DFT results

Q: What does r²SCAN give for the (0001) surface of O₁₂OsSm₆ [R-3, No. 148]?
A: The surface energy is 0.8 J/m2.